Simulation summary

Crystal	Space group	System	Functional	Remark	Result
NbWCN	Pmm2, no. 25	-	PET-OMAD-S (machine-learned potential)	-	V/N 10.5 A^3/atom
TaNbC2	P-6m2, no. 187	-	PBE	-	E_f -0.48 eV per atom
PtClBr	-	sheet, two layers, turned 180°, Br over Pt	PW91	-	average DOS within approximately ±0.2 eV of the Fermi level 2.027 states/eV per atom
Cu2CoSn	Cmcm, no. 63	-	PBEsol	-	average DOS within approximately ±0.4 eV of the Fermi level 0.720 states/eV per atom
Cs2Sn2IBrCl4	P4/mmm, no. 123	superlattice, 1/1 stacking	PBE	-	E_f -1.39 eV per atom
LaLuY2O6	P3m1, no. 156	superlattice, 1/1 stacking	PBE	-	V/N 14.2 A^3/atom
Pd	-	-	LDA	doubtful	average DOS within approximately ±0.4 eV of the Fermi level 1.697 states/eV per atom
InGaS2	-	sheet, two layers, turned 180°, S over a hollow	PET-OMAD-S+D3(BJ) (machine-learned potential)	-	interlayer binding energy E_b of the two sheets 0.449 J m-2